PBEsol+D3(BJ) gives a sheet of ordered Cd0.5Mg0.5Cl2 [C2/m, monoclinic] (N = 5 layers) an ionization energy of 7.93 eV. GGA-PBEsol gives a (100)-oriented Ge2PbSi surface [Pmn2_1, orthorhombic] (8.4-Å-thick slab) an ionization energy of 4.69 eV. HSE06@PBE predicts that a (001)-oriented aluminum orthophosphate surface [P2_1, monoclinic] (9.0-Å-thick slab) has an ionization energy of 9.21 eV. PBE+D3(BJ) gives a sheet of ILiO4 [I4_1/a, tetragonal] (N = 2 layers) an ionization energy of 8.38 eV.